Task: estimate the r2SCAN result for the V<sub>Ir</sub><sup>×</sup> defect (site 2 of 3) in K<sub>3</sub>Ir<sub>2</sub>O<sub>6</sub> (R-3, rhombohedral) (supercell of 44 atoms) (remark: doubtful: differences from other cells or methods may come from unequal k-meshes, smearings or other settings).
Answer: maximum site-projected spin moment 1.011 μ_B

Q: What does r²SCAN+rVV10 give for K4RhO5 (I4)?
A: The maximum site-projected spin moment is 1.254 μ_B.

Q: What does PBEsol give for the (110) surface of In<sub>2</sub>V<sub>2</sub>O<sub>7</sub> (C2/m, monoclinic) (15.4 Å thin film)?
A: The maximum site-projected spin moment is 0.741 μ_B.

Task: estimate the r2SCAN result for a sheet of MnCr2O8 (P-3) (1 layer).
Answer: maximum site-projected spin moment 2.522 μ_B

Q: What does r2SCAN give for a (001) film of Y<sub>2</sub>O<sub>3</sub> (thickness ≈ 13 Å, Gd substituted for the outermost Y)?
A: The maximum site-projected spin moment is 6.851 μ_B.

Q: What does r2SCAN give for the V<sub>N</sub><sup>×</sup> defect (4-fold site) in Li<sub>4</sub>Sr<sub>3</sub>Ge<sub>2</sub>N<sub>6</sub> (C2/m, monoclinic) (supercell of 45 atoms) (remark: doubtful: the result may have an error that comes from the set-up or the analysis)?
A: The maximum site-projected spin moment is 0.062 μ_B.

Q: What does LDA give for the (001) surface of VSnS<sub>4</sub> (P2<sub>1</sub>/c, monoclinic) (6.2 Å thin film)?
A: The maximum site-projected spin moment is 1.094 μ_B.

Task: estimate the LDA+U result for ilmenite NiTiO3 (R-3) (remark: not the ground state).
Answer: maximum site-projected spin moment 1.669 μ_B
In the lab, it shows an ordered moment of 2.2 μB (trigonal, for Ni, 4.2 K).

Task: estimate the optPBE-vdW result for Ag<sub>2</sub>MnF<sub>6</sub> (C2/m, monoclinic).
Answer: maximum site-projected spin moment 2.749 μ_B

Q: What does GAM give for the (010) surface of VTaO<sub>4</sub> (P2<sub>1</sub>/c, monoclinic) (7.0 Å thin film)?
A: The maximum site-projected spin moment is 1.993 μ_B.

Q: What does TM give for NpCl<sub>3</sub> (P6<sub>3</sub>/m, hexagonal)?
A: The maximum site-projected spin moment is 3.920 μ_B.

Task: estimate the PBEsol+U result for the (010) surface of double perovskite Sc<sub>2</sub>MnNiO<sub>6</sub> (10.7 Å thin film) (remark: not the ground state).
Answer: maximum site-projected spin moment 2.993 μ_B